According to r2SCAN+rVV10, O6 Sn1 Ti1 Y2 [P$\bar{6}$m2] has a magnetization M of 0.00 μB/atom. According to r2SCAN, H3 Ir1 Sc1 [Cmcm] has a magnetization M of 0.00 μB/atom. According to r2SCAN+U, Ir1 Ni3 O5 [Pm] has a magnetization M of 0.02 μB/atom. At the r2SCAN+U level, Fe5 O8 Zn1 [F$\bar{4}$3m] shows a magnetization M of 1.14 μB/atom. When Zn0.5Fe2.5O4 (alloy, spinel, Fd-3m) is measured, the saturation moment per atom is 0.829 μB. According to r2SCAN+rVV10, Mn2 Rh2 S5 [P6$_3$/mmc] has a magnetization M of 0.00 μB/atom. At the r2SCAN level, N2 Nb3 [P6$_3$/mmc] shows a magnetization M of 0.00 μB/atom. According to HSE06, Hf1 Mn3 N5 Sr1 [Cmcm] has a magnetization M of 0.00 μB/atom. According to PBEsol, C14 Mg13 N28 Rh1 [P$\bar{3}$m1] has a magnetization M of 0.02 μB/atom. At the r2SCAN level, In1 O1 Ti1 [P1] shows a magnetization M of 0.00 μB/atom. At the r2SCAN level, H1 O6 Os3 [Pmn2$_1$] shows a magnetization M of 0.00 μB/atom. At the r2SCAN level, FeCo3Ni3B3 [P63mc] shows a magnetization M of 0.62 μB/atom. At the r2SCAN+rVV10 level, Cu4 Ni1 P2 [P6$_3$cm] shows a magnetization M of 0.00 μB/atom. According to r2SCAN, As2 Hg1 S4 [C2] has a magnetization M of 0.00 μB/atom. According to PBEsol, C2 Cr1 Sr1 [P6$_3$/mmc] has a magnetization M of 0.00 μB/atom. At the r2SCAN level, Nb1 Si2 Zr1 [Amm2] shows a magnetization M of 0.00 μB/atom. At the r2SCAN+rVV10 level, As2 Hf1 Ni1 [R$\bar{3}$m] shows a magnetization M of 0.00 μB/atom. At the r2SCAN+U level, Ge1 O4 V2 [Fd$\bar{3}$m] shows a magnetization M of 0.00 μB/atom. According to r2SCAN+U, Mo1 O6 Sn2 [Cc] has a magnetization M of 0.22 μB/atom. At the r2SCAN+rVV10 level, VCr2CoAs3 [C2/m] shows a magnetization M of 0.70 μB/atom. At the r2SCAN level, Al1 Ga2 Rh5 V2 [R$\bar{3}$m] shows a magnetization M of 0.00 μB/atom. At the r2SCAN level, Pd2Se [Pnma] shows a magnetization M of 0.00 μB/atom. At the r2SCAN+U level, Hf1 O5 V2 [Cc] shows a magnetization M of 0.10 μB/atom. At the revTPSS level, Be1 Mn3 [Pm$\bar{3}$n] shows a magnetization M of 0.00 μB/atom. According to r2SCAN, Ba1 Co1 O2 [I$\bar{4}$2d] has a magnetization M of 0.00 μB/atom. According to SCAN, O4 Rh1 V1 [Pnc2] has a magnetization M of 0.00 μB/atom. At the HSE06 level, F1 Nb2 O7 Sb1 Sn1 [P2$_1$] shows a magnetization M of 0.00 μB/atom. At the HSE06+D3 level, F8 Ta1 Y1 [P2$_1$] shows a magnetization M of 0.00 μB/atom. At the r2SCAN+rVV10 level, Na2 Se4 Sn1 Sr1 [I$\bar{4}$2m] shows a magnetization M of 0.00 μB/atom. According to r2SCAN, B2 Cr5 [Cmmm] has a magnetization M of 0.02 μB/atom. According to r2SCAN+rVV10, Cu2 F1 P1 [C2/m] has a magnetization M of 0.00 μB/atom. According to r2SCAN, Ba2 Ca1 Mg1 Si2 [Pmc2$_1$] has a magnetization M of 0.00 μB/atom. At the r2SCAN+U level, Fe2 O5 P1 [C2/c] shows a magnetization M of 0.00 μB/atom.